Calculated properties

* Y3Mn2Co7 (R-3m): r2SCAN magnetisation 0.99 T, spin polarisation at Fermi level -53 %